Calculated properties

Ta₂B₃Se [P3̄m1]
functional: DFT-r2SCAN
root-mean-square Fermi velocity: 4.81 10⁵ m/s
mean plasma frequency within the layers in r2SCAN: 4.68 eV

Nb3Ni2Rh4B6 [P1]
functional: DFT-r2SCAN
root-mean-square Fermi velocity: 2.25 10⁵ m/s

Mn2PdH [I-4m2]
functional: DFT-r2SCAN
root-mean-square Fermi velocity: 5.14 10⁵ m/s
excess of the majority spin's squared plasma frequency over the minority's: 6.2 eV²

hafnium molybdenum rhodium germanide (HfMoRh₂Ge₂) [P2₁/m]
functional: DFT-r2SCAN
root-mean-square Fermi velocity: 2.45 10⁵ m/s

tin niobium sulfide (SnNbS₂) [P6₃/mmc]
functional: DFT-r2SCAN
root-mean-square Fermi velocity: 7.78 10⁵ m/s

antiperovskite Fe₃NiN
functional: DFT-r2SCAN
root-mean-square Fermi velocity: 2.76 10⁵ m/s
excess of the majority spin's squared plasma frequency over the minority's: -1.1 eV²

zirconium copper silicide (Zr₂CuSi₄) [Cmcm]
functional: DFT-r2SCAN
root-mean-square Fermi velocity: 5.17 10⁵ m/s

L21 Pd₂MnIn
functional: DFT-r2SCAN
root-mean-square Fermi velocity: 9.11 10⁵ m/s

intermetallic LiNb₂Pd₂ [I4/mmm]
functional: DFT-r2SCAN
root-mean-square Fermi velocity: 5.21 10⁵ m/s

nickel monophosphide [Pbca]
functional: DFT-r2SCAN
root-mean-square Fermi velocity: 3.33 10⁵ m/s

Ba3InN [C2/m]
functional: DFT-r2SCAN
root-mean-square Fermi velocity: 2.56 10⁵ m/s

LiW4O8 [P-4]
functional: DFT-r2SCAN
root-mean-square Fermi velocity: 6.56 10⁵ m/s

silver lead oxide (AgPbO₂) [R3̄m]
functional: DFT-r2SCAN
root-mean-square Fermi velocity: 4.45 10⁵ m/s

scandium zirconium silicide (Sc₂Zr₃Si₃) [P6₃/mcm]
functional: DFT-r2SCAN
root-mean-square Fermi velocity: 2.75 10⁵ m/s

tetragonal TiRh
functional: DFT-r2SCAN
root-mean-square Fermi velocity: 3.71 10⁵ m/s

titanium phosphide (Ti₃P) [I4̄]
functional: DFT-r2SCAN
root-mean-square Fermi velocity: 1.37 10⁵ m/s